Computed values

LiLaAl4Si4 (P-3m1) by r2SCAN, with independent particles → film k at 365 nm 3.20, thin-film refractive index (n) at λ = 365 nm 4.02
ZrRuTe (F-43m) by r2SCAN with the gap of HSE06, with independent particles → film k at 365 nm 2.77, thin-film refractive index (n) at λ = 365 nm 4.51
La2Al3Th2Si3O5 (R-3m) by r2SCAN, with independent particles → film k at 365 nm 1.99, thin-film refractive index (n) at λ = 365 nm 3.07
C40 TaSi2 (P6222) by r2SCAN+rVV10, with independent particles → film k at 365 nm 2.69, thin-film refractive index (n) at λ = 365 nm 3.96